Simulation summary

4H-carborundum, interstitial Pt (Pt_i) diffusion, path: the lowest for long-range travel within one plane, charge 0
functional: r2SCAN meta-GGA
remark: not checked against measurements
migration energy: 0.95 eV
migration volume (positive if pressure raises the barrier): 1.5 Å3
slope of migration energy vs. tensile biaxial strain in the (001) plane: -11 meV/%
lower limit over orientations of the slope of hopping barrier versus tensile strain, uniaxial loading along [100]: -74 meV/%
largest (most positive) strain coefficient of the migration energy among orientations, under uniaxial tension along [100]: 121 meV/%